First-principles data

Formula & Symmetry & Method & Calculated VBM–CBM gap [eV] \\
\hline
Mg$_2$Zn$_3$S$_2$Se$_3$ & Imm2 & DFT-HSE06 & 2.98 \\